Computed values

Crystal, Space group, Case, Functional, Ionization potential [eV]
CuMgO4H4, "P2_1/c, monoclinic", (001) slab, r²SCAN+U+rVV10, 4.47
In7AgY8O24, "P-1, triclinic", (01-1) slab, DFT-r2SCAN, 6.21